Computed values

When the gas-phase addition Mo((CH3)3CN)2(N(CH3)2)2 + SiH4 → Mo((CH3)3CNH)((CH3)3CN)(N(CH3)2)2(SiH3) is calculated with ωB97M-V//ωB97X-D3(BJ) (remark: not checked against measurements), the H(products) − H(reactants) at 298 K is 25.0 kJ mol⁻¹, the reaction Gibbs energy ΔrG at 100 °C and 1 bar is 90.2 kJ mol⁻¹, the reaction Gibbs energy ΔrG at 200 °C and 1 bar is 106.6 kJ mol⁻¹, the reaction Gibbs energy ΔrG at 300 °C and 1 bar is 122.7 kJ mol⁻¹ and the reaction Gibbs energy ΔrG at 400 °C and 1 bar is 138.3 kJ mol⁻¹.
We ran r2SCAN on a Sn-on-Y substitution in cubic yttrium sesquioxide (Y site type: 6 × O at mean 2.28 Å, spin polarization 0 μB at q = +1 and 1 μB at q = 0) (remark: one charge is never the lowest (negative U); this method missed its lab check) and found that its (+1/0) defect level above the top of the valence band is 3.72 eV and its (+1/0) defect level below the bottom of the conduction band is 0.95 eV.
When AlAs (F-43m) with Mg replacing 1.56% of the Al atoms (3.4×10²⁰ cm⁻³) (neutral dopants arranged periodically, fixed undoped r2SCAN cell, without spin-orbit interaction) is calculated with r2SCAN (remark: not checked against measurements), the number of mobile holes per impurity atom is 1.
When aqueous Ge–N bond cleavage by H2O in GeF₃-NHGe(OH)₃ (oxidized Ge nitride surface cluster) (associative route in pure H₂O, 3 explicit waters in addition to the reactants) is calculated with LC-ωPBE-D3(BJ)/SMD//B3LYP-D4 (remark: this method missed its lab check; the change with temperature is unreliable), the log10 of the Eyring rate constant per bond (s⁻¹) in pure water at 80 °C is 6.3 and the log10 of the Eyring rate constant per bond (s⁻¹) in pure water at 160 °C is 7.6.
When B diffusion along the Σ19 (116)[1-10] symmetric tilt grain boundary in bcc Mo is calculated with r2SCAN (remark: this method missed its lab check), the segregation energy from the Mo lattice interior, most stable bulk site as reference (negative = stable segregation) is -3.41 eV.
We ran r2SCAN with a full core hole on an O atom (neighbours Ga at 2.00 Å (which has 6 O), In at 2.09 Å (6 O), In at 2.14 Å (6 O), In at 2.24 Å (6 O)) in In-Ga-O in the amorphous phase (In:Ga at. ratio 2:1) (quenched sample no. 3, free of defects, convolved with a 1 eV broadening function, energies calibrated on the observed peak of ZnO) (remark: such values missed their lab check; a learned potential made the glass) and found that its oxygen K-edge XAS onset (0.25 Mb cross-section threshold) is 532.03 eV, its O K-edge XAS intensity-weighted average energy (IWAE, 528–548 eV) is 538.75 eV, its X-ray absorption peak energy Ep (O K edge, 1st of 2 peaks) is 533.7 eV and its photon energy of O K-edge absorption peak 2 of 2 is 540.8 eV.
When the reaction Al(dmap)I* → AlI* + dmap* on Al-terminated Ni2Al3(10-11) (dmap: 1-dimethylamino-2-propoxide) is calculated with r2SCAN+rVV10//rev-vdW-DF2 (remark: this method puts whole depositions too far uphill), the surface reaction energy ΔE, each adsorbate in its own cell is 0.03 eV.
When diffusion of Mo through the fcc Ir lattice is calculated with PBEsol (remark: the same calculation in r2SCAN missed its lab check), the Arrhenius activation energy for diffusion, including any point-defect formation term is 4.96 eV.
We ran r2SCAN+rVV10 on a C atom (bonded to 3 H and C; C-C 1.52 Å) of intact adsorbed GaEt3 on hydroxylated monoclinic ZrO2(-111), with 4.5 bridging OH per nm² (coverage 0.75 per nm²) (remark: a bond of the surface opens) and found that its shortest C-H bond distance is 1.09 Å, its C-H bond length (max) is 1.10 Å and its z coordinate relative to the highest non-hydrogen atom of the slab without adsorbate is 2.0 Å.
When an interfacial N dangling bond backed by three Ga, with F added, in Al₂O₃/GaN(0001) (1.2 Å inside GaN from interface 2, Al₂O₃/GaN on the (0001̄) N face) is calculated with HSE06 (remark: one site in one model; the site was built around H, so may be tight; a lower structure may be missing; the passivant doesn't stay bonded at the defect; the defect moves or rebonds away from this site; its depth differs with its charge; not checked against measurements), the Eb(F) at constant q = -1 (vs. free F atom, Eb > 0 means bound) is 3.01 eV, the E_bind(F) (isolated-atom reference, exothermic positive, EF at midgap of GaN) is 3.01 eV and the binding energy relative to an isolated F atom with the Fermi level at the conduction band minimum of GaN (positive = bound) is 4.54 eV.
When Rh on Al's site in In3AlAs4 in P-43m (an ordered alloy) is calculated with r2SCAN+rVV10 with HSE06 band edges (remark: such peaks were too low in GaN), the emission maximum assuming radiative hole capture by a center of charge 0 is 0.42 eV.
We ran r2SCAN+rVV10//rev-vdW-DF2 on AlH(dmap)* → AlH* + dmap* on the Al-terminated NiAl(100) surface (dmap: 1-dimethylamino-2-propoxide) (remark: the same calculation in rev-vdW-DF2 missed its lab check) and found that its forward activation barrier from the adsorbed reactant is 1.56 eV.
When one impact of a neutral 5 eV H atom on GaN(0001) covered with ¾ Cl per top-layer Ga (incident normal to the surface, aimed at a point 0.1 Å from the highest Ga atom, on a line 1.78 Å from Cl 1.8 Å above the top and 1.85 Å from Cl 1.8 Å above the top, slab at 0 K, at the time of maximum force acting on the projectile) is calculated with r2SCAN molecular dynamics (remark: one trajectory, not a mean), the total force on the impinging particle is 25.2 eV/Å, the d(projectile–nearest Ga) is 1.05 Å, the projectile depth below the topmost host atom (negative if above) is -1.04 Å and the projectile KE is 0.22 eV.
We ran G0W0@ωB97X-D3(BJ)//ωB97X-D3(BJ) on gaseous CdS (name: cadmium monosulfide) (remark: not checked against measurements) and found that its binding energy of occupied level 2, counted from the highest, with levels of like energy grouped is 10.3 eV, its binding energy of occupied level 3, counted from the highest, with levels of like energy grouped is 18.0 eV, its binding energy of occupied level 4, counted from the highest, with levels of like energy grouped is 19.1 eV and its binding energy of occupied level 5, counted from the highest, with levels of like energy grouped is 20.3 eV.
We ran r2SCAN+rVV10 on a surface Ti atom (bonded to H and 9 Ti; level with the adsorbate-free surface's top heavy atom; one of 4 alike) beside the adsorbed product of the step H2 → H* + H* (H2 dissociates at a bond to H) on bare Ti(0001) (coverage 0.84 per nm²) (remark: the product may have lower forms) and found that its d_Ti-H is 1.97 Å, its min. Ti-Ti bond distance is 2.78 Å and its largest bond length d(Ti–Ti) is 2.96 Å.
When a 4-atom Zn cluster on TiN(111), with a full layer of F in the places of the next N (lowest heaped or upright form) is calculated with r2SCAN+rVV10 (remark: an idealized termination), the shortest intracluster Zn–Zn distance is 2.60 Å, the shortest distance to a surface F atom is 3.39 Å, the net Bader charge of the cluster is 0.10 e, the μ_spin(cluster), Hirshfeld is 0.0 μB and the energy to detach the cluster from the support with its shape held frozen (positive if bound) is 0.37 eV.
When an O atom (bonded to 3 In at 2.08 to 2.15 Å) in In-Zn-O in the amorphous phase (In:Zn at. ratio 5:1) (pristine structure from quench run 6) is calculated with LAK on r2SCAN geometries (remark: such values missed their lab check; a learned potential made the glass; the sign means little, as η is near 1), the electric quadrupole coupling constant C_Q of the O-17 nucleus is 2.43 MHz.
We ran r2SCAN on an O atom (bonded to 2 Ga; 3.69 Å from the defect) at an O vacancy (charge 0; the missing O was bonded to 3 Ga; nearest metals Ga at 2.1 Å, Ga at 2.1 Å, Ga at 2.3 Å, Ga at 3.0 Å and Ga at 3.2 Å) in amorphous Ga₂O₃ (a-Ga₂O₃) (remark: not checked against measurements; a learned potential made the glass; with the core hole its sign may differ) and found that its initial-state O 1s core-level shift (CLS) from the mean O binding energy in the defect-free film is -1.26 eV and its initial-state oxygen 1s core-electron binding energy minus that of the same atom without the defect is -0.18 eV.
We ran r2SCAN on the La-C pair (La_Hf–C_O) in ordered Hf₀.₅Zr₀.₅O₂ in Pc, no. 7 (alloy with ordered site occupancies, energetically preferred defect structure taken separately for each charge) (remark: not checked against measurements) and found that its lowest principal value of the force dipole tensor at defect charge q = +1, Fermi level at the top of the valence band (positive when it dilates the crystal) is 11.3 eV, its elastic dipole tensor, middle principal component, q = +1, EF at VBM, positive if the defect expands the lattice is 19.3 eV and its largest principal value of the elastic dipole tensor in charge state +1 with the Fermi level at the VBM (positive for lattice expansion) is 36.6 eV.
When Ta diffusing by the vacancy mechanism in ruthenium monoaluminide in Pm3̄m, no. 221 (initial configuration Ta on Ru site plus V(Ru), ground-state pair has Ta shifted to the Al site) is calculated with RPBE on r2SCAN geometries (remark: the same calculation in r2SCAN missed its lab check; an upper bound), the activation energy of diffusion at a fixed vacancy concentration is 1.92 eV.
We ran B2GP-PLYP-D3(BJ)//ωB97X-D3(BJ) on the gas-phase dissociation VH(NHMe)3 → V(NHMe)3 + H (remark: not checked against measurements) and found that its BDE at 0 K is 2.58 eV.
When Zr impurity at the Σ9 (114)[11̄0] symmetric tilt grain boundary in face-centered cubic Cu (one solute per 1.08 nm² of boundary area) is calculated with RPBE (remark: the same calculation in r2SCAN missed its lab check), the solute binding energy at the most stable site relative to a substitutional site in bulk Cu, negative if bound is -0.77 eV.
We ran PBEsol on the isolated Mn adatom on Hf(0001) at an A step (square microfacet) (remark: the same calculation in r2SCAN+rVV10 missed its lab check on barriers; a lower route may have been missed; functionals disagree on its spin) and found that its migration barrier along the step bottom, by hopping is 0.658 eV.
We ran r2SCAN on an O atom (bonded to 1 Ga and 2 Zn; 3.73 Å from the defect) at interstitial H (charge +1; as a hydroxyl; nearest metals Zn at 2.4 Å, Ga at 2.4 Å, Zn at 2.6 Å, In at 2.7 Å and Ga at 3.3 Å) in amorphous InGaZnO_x (In/Ga/Zn molar ratio 1/1/4) (remark: such values missed their lab check; a learned potential made the glass; includes a lasting rearrangement of the glass) and found that its electric quadrupole coupling constant C_Q of the O-17 nucleus is 4.40 MHz and its asymmetry ηQ of the quadrupole coupling tensor is 0.10.
When the 13 O atoms (those within 4 Å of the defect) at interstitial H (charge -1; as H on metal; nearest metals Ga at 1.7 Å, In at 2.1 Å, Ga at 2.5 Å, Ga at 3.1 Å and Ga at 3.4 Å) in In-Ga-O in the amorphous phase (In:Ga at. ratio 1:2) is calculated with r2SCAN (remark: not checked against measurements; a learned potential made the glass; usually not the lowest form at this charge; without the cell's charged background, about 0.2 eV higher per unit of positive charge), the average initial-state O 1s core-level binding energy shift relative to the same atoms in the defect-free structure is -0.13 eV.
We ran LDA on the polar o-phase of Hf₀.₅Zr₀.₅O₂ (Pca2₁) (uniform switching with polar-spacer interchange, (101) film, ε_biax = 0%, one quasirandom Hf₁₆Zr₁₆O₆₄ cell) (remark: not checked against measurements; another path to the same state is lower) and found that its ferroelectric switching barrier is 98.8 meV per formula unit.
When an O atom (bonded to 3 In; 3.83 Å from the defect) at an O vacancy holding one H (charge +1; as H on metal; the missing O was bonded to 3 In and 1 Ga; nearest metals In at 2.0 Å, In at 2.1 Å, Ga at 2.1 Å, In at 2.7 Å and Ga at 3.7 Å) in In-Ga-O in the amorphous phase (In:Ga at. ratio 3:1) is calculated with HSE06 on r2SCAN geometries (remark: such values missed their lab check; a learned potential made the glass), the electric quadrupole coupling constant C_Q of the O-17 nucleus is 5.24 MHz.
When the Si-Si pair (Si_La–Si_La) in hexagonal lanthanum sesquioxide (most stable geometry for each charge state) is calculated with DD-r2SCAN (remark: not checked against measurements), the defect relaxation volume for q = 0 is -7.5 Å3, the biaxial strain coefficient of the formation energy, (001) plane, tensile strain positive, charge state q = 0 is 328 meV/%, the strain sensitivity of the defect formation energy under [100] uniaxial tensile stress, signed minimum over orientations (q = 0) is 21 meV/% and the strain sensitivity of the defect formation energy under [100] uniaxial tensile stress, signed maximum over orientations (q = 0) is 94 meV/%.
We ran r2SCAN with semicore states on a Zn atom (bonded to 5 O at 2.02 to 2.33 Å) in amorphous InGaZnO_x (In/Ga/Zn molar ratio 2/3/1) (pristine structure from quench run 6) (remark: such values missed their lab check; a learned potential made the glass) and found that its QCC C_Q for Zn-67 is 15.5 MHz.
When a Ga atom (bonded to 4 O; 3.36 Å from the defect) at an O vacancy with one H 2.3 Å away (charge -1; as H on metal; the missing O was bonded to 1 In, 1 Ga and 1 Zn; the metals nearest to the vacant site are Ga at 1.6 Å, In at 1.8 Å, Zn at 2.6 Å, Zn at 2.9 Å and Ga at 3.4 Å) in amorphous InGaZnO_x (In/Ga/Zn molar ratio 2/1/1) is calculated with r2SCAN (remark: such values missed their lab check; a learned potential made the glass; metals trap two of the electrons, and in HSE06 such forms are almost never as stable as charge +1), the ⁷¹Ga NMR quadrupolar coupling parameter C_Q is 17.0 MHz and the asymmetry ηQ of the quadrupole coupling tensor is 0.45.
When an In-on-Ir substitution in iridium(IV) oxide in P4₂/mnm, no. 136 (Δμi ≤ 0 and vacancy E_f ≥ 0 as the only bounds on the rich limits, no limits from other compounds) is calculated with r2SCAN (remark: not checked against measurements), the dissolution energy of In from bulk In (Ir-rich) is -1.47 eV and the dissolution energy of In from bulk In (O-rich) is -4.33 eV.
When the Si-Mg pair (Si_Hf–Mg_Hf) in ferroelectric orthorhombic hafnium(IV) oxide (charge -1, spin 1/2, about C1 symmetry, nucleus: Mg with 6 O at 2.03 to 2.40 Å, part of the defect, 2.84 Å from the atom with the most spin) is calculated with DD-PBE0 on HSE06 geometries (remark: this charge is never the stable one; the electron may be partly the host's own), the e²qQ/h for ²⁵Mg is -6.04 MHz and the ∫(ρ↑ − ρ↓) dV over the atom's Voronoi cell is 0.000 electrons.